{"compound": "PbSnSSe", "space_group": "R3m, rhombohedral", "system": "under an applied pressure of 1 GPa", "method": "PET-OMAD-S (machine-learned potential)", "remark": "without LO-TO splitting", "highest-frequency Γ mode without LO–TO splitting [cm-1]": 218}
{"compound": "LaAu₅", "space_group": "P4/mmm, tetragonal", "method": "vdW-DF", "enthalpy of formation [eV per atom]": -0.34}
{"compound": "SnGe", "space_group": "P3̄m1, trigonal", "system": "+0.8% isotropic strain within the (0001) plane", "method": "r2SCAN", "DOS near E_F (about ±0.2 eV) [states/eV per atom]": 0.179, "mean Fermi velocity ⟨v_F⟩ [10⁵ m/s]": 4.291, "energy relative to the unstrained structure [meV/atom]": 1.037, "⟨σ_∥⟩ (tension positive) [GPa]": 0.803}
{"compound": "AgGaSTe", "space_group": "I212121", "method": "r2SCAN+SOC", "computed minimum direct energy gap [eV]": 0.996}
{"compound": "AlInV₂O₈", "space_group": "C2/m, monoclinic", "method": "PBEsol", "remark": "doubtful", "electron effective mass [m0]": 4.30}
{"compound": "Ti₂Ag", "space_group": "I4/mmm, tetragonal", "method": "EAM (force field)", "V/N [Å³/atom]": 17.9}
{"compound": "SrCl₄", "space_group": "P1̄, triclinic", "method": "r2SCAN+D3(BJ)-ATM", "reciprocal of the direction-averaged inverse hole effective mass [m0]": 1.636}
{"compound": "MoWF10", "space_group": "P-1", "method": "rVV10", "G_H [GPa]": 13.69, "polycrystalline Young's modulus (Hill) [GPa]": 33.14, "maximum zone-centre phonon frequency ω_max of the modelled cell [cm-1]": 688.7, "highest spin magnetic moment among all atomic sites [μ_B]": 0.812, "excess enthalpy over a mechanical mixture of C2/c MoF₅ and C2/c WF₅ [meV/atom]": -26.55, "Poisson's ratio (Hill)": 0.210}